Calculated properties

| formula | symmetry | case | method | remark | result |
|---|---|---|---|---|---|
| a shorted capacitor of wurtzite Al0.75Y0.25N (0001) between Zr-ended ZrN(111) electrodes | - | 8 cation planes thick, ordered alloy with zigzag chains of the rarer cation, rock-salt ZrN strained to fit the film, abrupt single-domain model, at the interface that the polarization points toward | r2SCAN+rVV10 | not checked against measurements | density of atomic contacts across the interface between film-side N and electrode-side Zr 2.7 per nm²; smallest interatomic separation between film-side N and electrode-side Zr 2.48 Å; average N–Zr contact length (N in the film, Zr in the electrode) 2.48 Å; density of atomic contacts across the interface between film-side Al and electrode-side Zr 24.2 per nm²; smallest interatomic separation between film-side Al and electrode-side Zr 2.98 Å; average Al–Zr contact length (Al in the film, Zr in the electrode) 3.11 Å |
| bare tetragonal SrTiO3(001), TiO2-ended | - | ordered monolayer of the amine C8H19N (R-NH2 → RNH2*, R = octyl), 4.95 molecules/nm², 3 per cell | rev-vdW-DF2 | this kind of calculation missed its lab check; such changes were mostly too negative | coating-induced vacuum level shift without band bending -2.88 eV |
| GaAs (F-43m) with Ca on 1.56% of the Ga sites (3.4×10²⁰ cm⁻³) | - | periodic array of neutral dopants, at the undoped r2SCAN lattice, no spin-orbit coupling | LAK on r2SCAN geometries | not checked against measurements | energy of the VBM above the Fermi level for the undoped host at the same hole concentration, assuming rigid bands 0.141 eV; DOS at the Fermi level in the rigid-band approximation (undoped host, same hole density) 3.7e+21 per eV per cm³ |
| cubic Dy2O3 | - | oxygen-site selenium (Se_O) | HSE | - | distance between Se and its nearest neighbor O in the +6 charge state 1.69 Å; displacement of Se from the lattice site in charge state +6 2.41 Å; distance between Se and its nearest neighbor O in the +4 charge state 1.76 Å; displacement of Se from the lattice site in charge state +4 2.01 Å; distance between Se and its nearest neighbor O in the +2 charge state 1.84 Å; displacement of Se from the lattice site in charge state +2 1.35 Å |
| 1L MoS2 with 1.4 F_S substitutions per nm² | - | recoil ejection of MoF from the surface, outward-normal kick to the whole MoF group incl. shared ligands, 5 Mo-S and 2 F-Mo bonds to the surface, Mo 1.58 Å below the highest atom, 1.40 nm² cell, 0 K, one trajectory, 15.72 eV recoil | r2SCAN molecular dynamics | - | vertical displacement of MoF at 10.24 fs 0.51 Å; vertical displacement of MoF at 22.61 fs 1.01 Å; vertical displacement of MoF at 40.31 fs 1.57 Å; vertical displacement of MoF at 54.83 fs 2.01 Å; vertical displacement of MoF at 73.6 fs 2.56 Å; vertical displacement of MoF at 91.1 fs 3.05 Å |
| reaction SiH3Cl* → SiH2Cl* + H* on Si-terminated MnP-type RhSi(011) (axes b < a < c) precovered with 4.4 CH2CHCH2 per nm² | - | slab cell with a surface area of 1.58 nm² | r2SCAN+rVV10//rev-vdW-DF2 | the same calculation in rev-vdW-DF2 missed its lab check on clean surfaces' barriers; the layer rearranges into a higher form than its reference, and a lower one may exist; DFT didn't follow the whole path; it binds differently on the clean surface | E_TS(covered) − E_TS(clean), both relative to the gas phase 0.92 eV |
| Zn2SiO4 with an amorphous structure | - | reaction Zn-O + CH3OH → Zn-OCH3 + H-O of one molecule with one Zn-O bond, encounter complex at a typical 1.97 Å bond, attacked Zn 4-fold coordinated by O, leaving O bound to 1 Si and 2 Zn at 117° and 130° to the bond | r2SCAN+rVV10 | a learned potential made the glass; other bonds change too | d(Zn–O) between the attacked and leaving atoms 1.96 Å; Zn–O distance (attacked atom to the molecule's O) 2.12 Å; distance between the O of the molecule and the transferred H 1.02 Å; leaving O–transferred H separation 2.69 Å |
| wurtzite AlN | - | nitrogen-site antimony (Sb_N), net magnetization 3 μB (q = +3), 2 μB (q = +2) | HISS | the spin is unsure; such barriers missed their lab check, and real ones can be far lower | classical thermal barrier for hole capture from the 1D configuration-coordinate model, starting charge state +2 0.10 eV; hole capture barrier from Marcus theory (initial charge state +2) 0.08 eV |
| glassy Ga2O3 | - | O atom (bonded to 3 Ga; 1.81 Å from the defect) at interstitial H (charge +1; as a hydroxyl; nearest metals Ga at 2.4 Å, Ga at 2.5 Å, Ga at 2.8 Å, Ga at 3.0 Å and Ga at 3.1 Å) | HSE06 on r2SCAN geometries | such values missed their lab check; a learned potential made the glass; includes a lasting rearrangement of the glass | ¹⁷O C_Q -4.57 MHz |
| cubic Ir | Fm-3m, cubic | atomic H_ads on the (111) face, unreconstructed stepped (332) slab, type-B close-packed step edge with a triangular microfacet, terraces 12.5 Å across, 8.1 Å of step per H atom | GGA-PBEsol | the same calculation in r2SCAN+rVV10 missed its lab check | E_terrace − E_step (total energies at the most stable site of each kind, positive if the step is preferred) 0.14 eV; shift in step-edge energy per unit length for terrace-to-step transfer of hydrogen -17 meV/Å; log10 of the step-to-terrace site occupancy ratio (most stable site of each, dilute Boltzmann estimate at 25 °C) 2.4; log10 of the step-to-terrace site occupancy ratio (most stable site of each, dilute Boltzmann estimate at 200 °C) 1.5; log10 of the step-to-terrace site occupancy ratio (most stable site of each, dilute Boltzmann estimate at 400 °C) 1.0 |
| the reaction Mo(PF3)6* → Mo(PF3)5* + PF3* on Si-terminated tetragonal MoSi2(112) precovered with 2.4 Cl per nm² | - | 1.65 nm² cell | harmonic transition-state theory on RPBE//rev-vdW-DF2 | may be too fast, as any rise to the separated fragments isn't counted | log10 of the reactive sticking coefficient at 300 °C, neglecting site blocking by the layer -22.9 |
| sinoite (Si2N2O) | - | fluorine-phosphorus pair (F_O–P_Si), charge +1, spin 1/2, about C1 symmetry, nucleus: P with 3 N at 1.64 to 1.65 Å, part of the defect and with the most spin | PBEsol on HSE06 geometries | the isotropic part lacks core polarization; in a test radical the isotropic part was over 25% off the all-electron value | ³¹P isotropic hyperfine interaction a_iso 1756 MHz; dipolar ³¹P hyperfine coupling T (A∥ = A_iso + 2T) 158 MHz |
| amorphous In-Ga-Zn oxide (In:Ga:Zn = 3:2:1) | - | Ga atom (bonded to 4 O; 2.74 Å from the defect) at an O vacancy holding one H (charge +1; as H on metal; the missing O was bonded to 2 In and 1 Ga; nearest metals In at 1.9 Å, In at 2.1 Å, Ga at 2.7 Å, Ga at 3.1 Å and Ga at 3.4 Å) | r²SCAN | not checked against measurements; a learned potential made the glass; without the cell's charged background, about 0.2 eV higher per unit of positive charge; with the core hole its sign may differ | initial-state Ga 1s core-level binding energy shift relative to the Ga average in the defect-free film 0.22 eV; initial-state Ga 1s core-level binding energy shift relative to the same atom in the defect-free structure 0.26 eV |
| a free-standing (101) film of 8 cation layers cut from polar orthorhombic (Pca21) HfO2 | - | polar axis c, with 3 × (O replaced by NH) on each face per 36 Å² cell | PBEsol on r2SCAN+rVV10 geometries | not checked against measurements; includes the effect of the field from its faces' net charge; the bare film is only metastable; it may have no barrier to the lower form; only metastable | substitution energy relative to the clean slab, per O replaced by NH, with NH3 as reactant and H2O as by-product (negative if exothermic) 0.830 eV |
| F on Se's site in free-standing monolayer WSe2 (2H) under 2% biaxial tension | - | - | HSE | such values missed their lab check | charge-state transition level (+/0) referenced to the VBM 0.77 eV; charge-state transition level (+/0) under the CBM 1.02 eV; absolute (+1/0) transition level (vacuum level = 0) -4.79 eV |
| Ir_6 cluster on fluorinated α-Al2O3(0001) (15.3 bridging F/nm²) | - | most stable flat-lying geometry | r2SCAN+rVV10 | the program warned about an electronic state; the flat form isn't level | d_min(Ir-Ir) in the cluster 2.30 Å; minimum distance to surface F atoms 3.23 Å; q_B(cluster) 0.10 e; net Hirshfeld spin moment of the cluster 2.2 Bohr magnetons; cluster–support adhesion energy, E_adh (gas-phase cluster fixed in the adsorbed geometry as reference, positive for binding) 0.73 eV |
| the reaction RuF5* + Al* → RuF4* + AlF* on Ru(0001) precovered with 13.8 Al per nm² | - | 1.02 nm² cell | optB88-vdW//rev-vdW-DF2 | the same calculation in rev-vdW-DF2 missed its lab check on clean surfaces' barriers; the barrier may be too high, as the path starts above the reactants' lowest state; further bonds break past the saddle | E_TS(covered) − E_TS(clean), both relative to the gas phase -0.85 eV |
| H abstraction from adsorbed BH2OC(CF3)(CHC(CF3)(O)), giving BHOC(CF3)(CHC(CF3)(O))* + H*, on Rh(100) | - | - | rev-vdW-DF2 | this method missed its lab check; a lower, chelated state may have been missed | activation barrier relative to the adsorbed reactant 0.01 eV |
| Si-Si oxidation in the Si(OH)3-Si(SiH3)3 silicon cluster model by H2O2(aq) | - | 3 more waters included explicitly, 1 mol dm⁻³ etchant, oxidation proceeds stepwise | PBE0-D3(BJ)/SMD//B3LYP-D4 | this method missed its lab check; the change with temperature is unreliable | log10 of the Eyring rate constant per bond (s⁻¹) at 80 °C and 1 M etchant -0.8 |
| Ta3N5 | Cmcm | Re on Ta's site, on the 8f site with 6 N neighbours at a mean 2.09 Å | r2SCAN with HSE06 band edges | such peaks were too low in GaN | emission peak energy for radiative hole capture in charge state +1 0.89 eV |
| N adsorbed on clean RuAl(110), coverage 8.0 nm⁻² | - | reaction 1/2 N2(g) → N(surface), 1.00 nm² slab cell | r2SCAN+rVV10 | this method missed its lab check; a rebuilt layer, which a real surface needn't reach; r2SCAN+rVV10's magnetism here may be an artefact | mean reaction energy between 4.0 nm⁻² and this coverage -0.15 eV |
| interstitial F atom in a stack of amorphous HfO2 and amorphous SiO2 contacted on both sides by TiN(001) electrodes, with 1.7 additional O atoms per square nanometre | - | 2.6 Å inside the electrode from interface 1 (with the amorphous HfO2), 8.6×10¹³ per cm² | LAK | one site in one model; another form of the defect shifts it differently; only its sign was checked against measurements | ΔΦ_e, positive for increasing effective work function 0.01 eV |
| cubic InAl3As4 | P-43m, cubic | arsenic-site hydrogen (H_As), ordered alloy | DD-RSH-CAM | - | charge-state transition level (2+/0) referenced to the VBM 0.75 eV; charge-state transition level (2+/0) under the CBM 1.51 eV |
| amorphous SiO2 with 4.1 OH per nm² | - | reaction (O)2Zr(C5H5)(NMe2)* + H2O → (O)2Zr(C5H5)(OH)* + HNMe2 (co-reactant's ligand exchange; following O-H* + ZrCp(NMe2)3 → O-Zr(C5H5)(NMe2)2* + HNMe2 and then O-H* + O-Zr(C5H5)(NMe2)2* → (O)2Zr(C5H5)(NMe2)* + HNMe2; the grafted Zr is bonded to two O of the surface), 1.45 nm² cell | RPBE//r2SCAN+rVV10 | r2SCAN+rVV10 missed its lab check on barriers; a higher saddle may lie on the way; one patch of a glass that a learned potential made; the reference surface relaxed to a lower form | energy barrier relative to the adsorbed reactants 0.74 eV; transition-state energy relative to the separated reactants 0.40 eV; reverse energy barrier from the product state before desorption 0.95 eV; maximum rise in energy from any state to a later one on the full reaction and desorption profile 0.74 eV |
| CuCl(110) | - | top Cu atom (originally bonded to 3 Cl) carrying 1 CO, 1.60 nm² cell | r2SCAN+rVV10 | the whole slab distorted, so it may not be the real surface | Bader atomic charge of Cu 0.73 e; combined Bader charge of the ligands -0.09 e; Δz(Cu), outward positive 0.72 Å; smallest bond length linking the copper atom to the surface 2.35 Å; number of remaining Cu–surface bonds 3 |
| the aqueous cleavage of the Ge-Ge bond of Ge(GeH3)(OH)F-GeH3 (a cluster model of germanium) by HF2⁻ | - | 3 further explicit waters, etchant at 1 mol/L, associative path | r2SCAN-D4/SMD//B3LYP-D4 | this method missed its lab check | Gibbs energy change ΔG for forming the prereaction complex from the separated reactants at 25 °C 12.4 kJ mol⁻¹; free energy of intermediate 1 (adduct) at 25 °C with respect to the separated reactants 12.1 kJ mol⁻¹; G_rel of intermediate 2 after bond scission and attachment of a new group to the center (25 °C, reference: separated reactants) 106.3 kJ mol⁻¹; Gibbs energy ΔG of transition state 3 (hydrogen transfer step) with respect to infinitely separated reactants at 25 °C 107.7 kJ mol⁻¹; relative free energy of the product complex (PC) at 25 °C, with the sum of the isolated reactants set to zero -7.3 kJ mol⁻¹ |
| an antiparallel bilayer of CaI2 with its upper layer shifted 1/6 of the cell's long diagonal from AbC CbA stacking | - | sites lettered from the bottom, anions in capitals, AbC AcB is at 1/3 | r2SCAN+rVV10 | not checked against measurements | total energy relative to the AbC AcB stacking 45.75 meV per unit cell; interlayer gap Δz between the interfacial atomic planes 3.944 Å; electrostatic potential step Δφ across the slab (vacuum above minus below) -1.2 mV |
| Co_i in amorphous Si4O5N2 | - | in charge state +1, E_F = (E_VBM + E_CBM)/2, averaged over the most favourable site per cell | r²SCAN | not checked against measurements; a learned potential made the glass | heat of solution relative to bulk Co 1.92 eV; solution energy (atomic Co reference) -2.70 eV |
| amorphous ternary oxide containing indium and gallium in a mole ratio of 3 to 1 | - | O atom (bonded to 2 In and 1 Ga; 2.37 Å from the defect) at interstitial H (charge -1; as H on metal; nearest metals Ga at 1.7 Å, In at 2.0 Å, Ga at 2.6 Å, In at 3.6 Å and Ga at 3.7 Å) | r²SCAN | not checked against measurements; a learned potential made the glass; usually not the lowest form at this charge; without the cell's charged background, about 0.2 eV higher per unit of positive charge; with the core hole its sign may differ | initial-state O 1s core-level binding energy shift relative to the O average in the defect-free film -0.13 eV; initial-state O 1s core-level binding energy shift relative to the same atom in the defect-free structure -0.18 eV |
| hexagonal Ti2AlN | P63/mmc, hexagonal | vanadium hopping between interstitial positions | r²SCAN | - | magnetic moment of V in the lowest-energy state 1.80 Bohr magnetons; ΔV_rel (ground state) 12.8 Å3; shortest V–Al interatomic distance in the most stable configuration 2.31 Å; shortest V–Ti interatomic distance in the most stable configuration 2.54 Å |
| 4H-SiC | P63mc | P on C's site next to Ti on Si's site, 4H polytype, charge 0, spin 1/2, on the quasi-cubic site of C and the quasi-cubic site of Si, about Cs symmetry, nucleus: Ti with 4 C at 1.97 to 2.40 Å, 1 P at 2.36 Å and 1 Si at 2.63 Å, part of the defect and with the most spin | DD-PBE0 on HSE06 geometries | transition-metal guests' couplings missed their lab check; not fully relaxed; much of the isotropic part may be the PAW potential's error; the orbital term is left out, and may be large | A_iso(⁴⁷Ti) 25.2 MHz |
| bare Cu2O(111) | - | reaction TiCl4 → TiCl3* + Cl* (dissociative adsorption), A_cell = 1.24 nm² | r2SCAN+rVV10 | other bonds change too | calculated thin-slab E_g at the TS including surface states 0.25 eV; calculated band gap E_g of the thin slab with its surface states in the product-adsorbed configuration 0.44 eV |